Calculated properties

Q: What does r2SCAN give for Zr9Hf3O4 in R32, #155?
A: The atomic volume is 18 Å^3/atom.

Task: estimate the r2SCAN result for sodium indate in R-3m, #166 (non-spin-polarized).
Answer: atomic volume 12 Å^3/atom

Q: What does HSEsol give for Sn2Al31Sb15As16 in P1, #1?
A: The atomic volume is 26 Å^3/atom.

Task: estimate the r2SCAN result for Cu2ZrScGeSi in I4mm, #107.
Answer: atomic volume 16 Å^3/atom

Task: estimate the r²SCAN+rVV10 result for NH4GeCl3 in Pna21, #33.
Answer: atomic volume 16 Å^3/atom

Task: estimate the r²SCANh result for Ta4Li2O11 in R-3c, #167.
Answer: atomic volume 12 Å^3/atom

Q: What does r²SCAN+rVV10 give for TiSnMoO7 in P21/c?
A: The atomic volume is 12 Å^3/atom.

Task: estimate the r2SCAN result for GaB6 in R-3m.
Answer: atomic volume 10 Å^3/atom